Simulation summary

HISS run on O vacancy with added H and F near the interface of orthorhombic Hf0.5Zr0.5O2(100) on amorphous SiO2, 0.7 Å into the orthorhombic Hf0.5Zr0.5O2 from interface 1 (remark: one site in one model; a metastable level in HSE06; its depth differs with its charge; the same calculation in HSE06 missed its lab check) finished: transition level above valence band of orthorhombic Hf0.5Zr0.5O2 (+1/0) = 3.90 eV, transition level above valence band of orthorhombic Hf0.5Zr0.5O2 (0/-1) = 5.90 eV
PBEsol on HSE06 geometries run on 4H-SiC (P63mc), Ca on Si's site, 4H polytype, charge 0, spin 1, on the quasi-cubic site of Si, about Cs symmetry, nucleus: C with 4 Si at 1.87 to 1.90 Å, 2.76 Å from the atom with the most spin, mean of 2 alike finished: isotropic ¹³C hyperfine coupling a = 6.11 MHz, axial ¹³C hyperfine coupling b (A∥ = a + 2b) = 3.52 MHz, net spin on the atom (in its Voronoi cell) = 0.063 electrons